Computed values

luzonite Ga3AlAs4 in P-43m, W interstitial defect, an ordered alloy, in the growth that favours it most, with chemical potentials relative to the elements of 0 eV for W by r2SCAN with HSE06 band edges (remark: a lower state may be missing; not checked against measurements) → E_form at the VBM (q = +2) 3.54 eV, E_form at the VBM (q = +1) 3.96 eV, E_form at the VBM (q = 0) 4.84 eV, defect formation enthalpy with the Fermi energy at midgap 4.79 eV